Calculated properties

| Formula | Symmetry | Case | Method | Remark | Heat of formation [eV per atom] | observed |
|---|---|---|---|---|---|---|
| tetragonal Ge2ZrTiO6 | I4mm | - | PBE | - | -2.25 | - |
| rhombohedral ordered In0.5Al0.5Te | R-3m | - | PBEsol | doubtful: it includes the strain energy of another functional's geometry | -0.27 | - |
| monoclinic Ta2Nb2V3N7 | C2/m | - | optB88-vdW | doubtful: it includes the strain energy of another functional's geometry | -1.36 | - |
| tetragonal NaTi2CSb | P4/mmm | - | PBEsol | - | -0.19 | - |
| cubic Pt2V2O7 | Fd-3m | - | PBE+U | - | -1.72 | - |
| tetragonal HfNbO4 | P-4m2 | - | LAK | doubtful: it includes the strain energy of another functional's geometry | -3.25 | - |
| Ge3N4 | I-43d | - | PBE | - | 0.08 | Ge3N4 (phase not stated): formation enthalpy -61.9 kJ/mol (298 K) |
| monoclinic NiZnO2 | Cm | - | PBEsol | not the ground state | -0.96 | - |
| trigonal NbW2C2N | P3m1 | - | WC | doubtful: it includes the strain energy of another functional's geometry | -0.62 | - |
| Ga5As4Sb | Cm | - | r²SCAN+D3(BJ) | doubtful: it includes the strain energy of another functional's geometry | -0.38 | - |
| monoclinic Sc4YAlN6 | C2/m | - | SevenNet-l3i5 (machine-learned potential) | - | -1.69 | - |
| Pb2Zr2P3Cl3 | P-6m2 | - | r²SCAN+SOC | - | -0.77 | - |
| In2AsSb | P3m1 | - | SevenNet-l3i5 (machine-learned potential) | - | -0.16 | - |
| Ta3NiSi4 | Pm | - | PBEsol | - | -0.40 | - |
| RuSi | P63/mmc | started as wurtzite | MACE-MPA-0 (machine-learned potential) | - | -0.08 | RuSi (phase not stated): formation enthalpy -84.5 kJ/mol (298 K) |
| tetragonal HfZr2TiSe8 | P-42m | - | WC | doubtful: it includes the strain energy of another functional's geometry | -1.03 | - |
| tetragonal CsCaIBr2 | P4/mmm | - | PBEsol | doubtful: it includes the strain energy of another functional's geometry | -2.01 | - |
| CuHfTiSb3 | Pmm2 | - | PBEsol | - | -0.37 | - |
| tetragonal Bi2O2Te | I4/mmm | - | MACE-MPA-0 (machine-learned potential) | - | -1.04 | - |
| cubic perovskite CsPbF3 | - | - | PBE | - | -2.52 | - |
| SiWO5 | I4mm | - | LDA | doubtful: it includes the strain energy of another functional's geometry | -2.50 | - |
| Ni2AlSb | P4mm | - | PBEsol | doubtful: it includes the strain energy of another functional's geometry | -0.12 | - |
| hexagonal MnZn3 | P-6m2 | - | PBEsol | not the ground state | 0.07 | - |
| RuCoSi4 | P4/mmm | - | r²SCAN | - | -0.35 | - |
| monoclinic HfMoSe2Te2 | P2/m | - | r²SCAN | - | -0.68 | - |
| trigonal InBNP | P3m1 | - | LDA | doubtful: it includes the strain energy of another functional's geometry | -0.16 | - |
| cubic Fe3Sb4O6F6 | I-43m | - | PBE+U | - | -2.13 | - |
| orthorhombic B5P3As2 | Imm2 | - | PBEsol | - | -0.26 | - |
| PbRu2SnO6 | R3 | - | PBE | doubtful: it relaxed to a cell whose proportions differ from the given one's by over 8% | -1.00 | - |
| Sr2TiRuO6 | I4/m | - | r²SCAN | doubtful: it includes the strain energy of another functional's geometry | -2.75 | - |
| HfWO5 | C2/m | Cm order with 71% unlike pairs | PBE | doubtful: it includes the strain energy of another functional's geometry | -2.65 | - |
| ScInAlN3 | I4mm | - | LDA | doubtful: it includes the strain energy of another functional's geometry | -1.36 | - |